With r²SCAN+rVV10, we obtain for TaS in R3̄m, #166 a layer exfoliation energy of 26.1 meV Å⁻² and an exfoliation energy without dispersion correction of 4.8 meV Å⁻². With DFT-r2SCAN, we obtain for the (110) facet of ReW₃Zr₂ in P4₃32, #212 a work function φ of 4.0 eV. Calculations on KBiO3 in R-3 with HSEsol yield a formation enthalpy of -1.2 eV/atom. Calculations on the (021) surface of Ta2NiRhBe2 in Cmcm (no spin) with DFT-r2SCAN yield a work function φ of 4.2 eV. Calculations on CdCa₄O₅ in C2/m, #12 with DFT-r2SCAN yield a formation enthalpy of -2.3 eV/atom. Calculations on Hg₂MgCs₂S₄ in Ibam, #72 with r²SCAN+rVV10 yield a modulus of rigidity (G) of 14 GPa and a Young's modulus of 36 GPa. With DFT-r2SCAN, we obtain for LiGdAg₃Ir₃S₈O₃₂ in P1̄, #2 a formation enthalpy of -1.3 eV/atom. Calculations on Na₂SrGeSb₂P₆O₂₄ in C2/c, #15 with DFT-HSE06 yield a calculated E_gap of 5.1 eV. Calculations on VB₂ in I4₁/amd, #141 with DFT-r2SCAN yield a modulus of rigidity (G) of 241 GPa and a Young's modulus of 570 GPa. Measurements on VB2 (P6/mmm) find a Young's modulus of 510 GPa. With DFT-r2SCAN, we obtain for SnHf₃NaB₅ in P3̄m1, #164 a ρ of 9.07 g/cm3, an energy relative to the most stable decomposition products of 56 meV/atom, a cohesion energy of 6.27 eV/atom and a density of states at the Fermi energy of 0.14 per eV per atom. With G₀W₀@r²SCAN, we obtain for Zn₈Mg₃₁PbO₄₀ in I4/m, #87 a calculated Eg,dir − Eg (G0W0, no excitonic effects) of 0.18 eV. With DFT-r2SCAN, we obtain for the (001) surface of Pd2Al in I4/mmm a surface formation energy of 1.4 J m-2. Calculations on Zr₃Mg₂N₅ in I4/mmm, #139 with DFT-PBEsol yield a volume per atom of 11 A^3/atom. Calculations on a neutral S vacancy defect (v_S) in Sm₅Sr₁₆K₃As₂S₂₂ in Cm, #8 with r²SCAN+rVV10 (remark: 4f moments left out) yield a net moment change per monovacancy (ΔM_vac) of 0.00 μB. Calculations on CH3NH3TlGe2Cl6 in P1 with an optimally tuned hybrid (PBE-based) yield a tuned short-range exact-exchange admixture of 40.1 % and a Wannier function spread (tuning orbital) of 1.43 Å². With DFT-r2SCAN, we obtain for the (20-1) surface of Cu2Ga2SeS3 in C2 a surface formation energy of 0.5 J m-2. Calculations on Li2CdSiTe3Se in Cm with HSE06+D3 yield a net magnetic moment μ of 0.0 Bohr magnetons per atom. With r²SCAN+rVV10, we obtain for CsMgAlTe3 in C2/c a ρ of 4.20 g/cm3, an energy relative to the most stable decomposition products of 2 meV/atom and a cohesion energy of 3.32 eV/atom. Calculations on Sb₂Te₂S in R3̄m, #166 with r²SCAN+D4 yield a formation enthalpy of -0.2 eV/atom. Calculations on Al₂CS in Pna2₁, #33 with r²SCAN+rVV10 yield a bulk elastic modulus of 121 GPa. With r²SCAN+rVV10, we obtain for Al₂Ga₃Zn₄CsTe₃Se₉ in P1, #1 a formation enthalpy of -0.8 eV/atom. Calculations on BiNaS₂ in Fd3̄m, #227 with HSE06 with spin-orbit coupling yield a minimum direct gap minus fundamental gap from HSE06 with spin-orbit coupling of 0.33 eV and an Eg(HSE06) − Eg(HSE06+SOC) of 0.76 eV. Calculations on Sn₃Ir₈Ti₁₃O₄ in R3̄m, #166 with DFT-r2SCAN yield a net magnetic moment μ of 0.0 Bohr magnetons per atom. Calculations on the (0001) facet of RhBiTeO₆ in P3̄1c, #163 with DFT-r2SCAN yield an IP of 4.6 eV. With r²SCAN+rVV10, we obtain for NbCuF₈ in C2/m, #12 a formation enthalpy of -2.7 eV/atom. With DFT-r2SCAN, we obtain for Sr11Ta3O18 in P321 a formation enthalpy of -3.1 eV/atom. Calculations on the (111) facet of Co₃ReGe₅Te₃ in Pc, #7 (spin-unpolarized) with DFT-r2SCAN (remark: may be polar) yield a surface formation energy of 0.9 J m-2. With DFT-r2SCAN, we obtain for GaAuO₂ in P6₃/mmc, #194 a bulk elastic modulus of 179 GPa. Calculations on interstitial H in TiAl2 in I41/amd with OFR2 yield a M_tot(host cell + one H atom) − M_tot(host cell) of 0.00 μB. Calculations on Sc35GeN31 in P4mm with DFT-r2SCAN yield a formation enthalpy of -2.0 eV/atom. Calculations on Ti₉Hf₆KRbC₁₂O₆ in P312, #149 with DFT-PBEsol yield a modulus of rigidity (G) of 99 GPa and a Young's modulus of 246 GPa. With r²SCAN+rVV10, we obtain for the (0001) facet of Sn₂S₃ in R3̄m, #166 a work function φ of 5.2 eV. As measured, Sn2S3 (Pnma) has a work function of 3.97 eV (single crystal, 300 K, XPS secondary electron cutoff).